DFT results

We ran r2SCAN meta-GGA on Sn2GeO6 (P21/c) and found that its net magnetization is 0.00 μB/atom.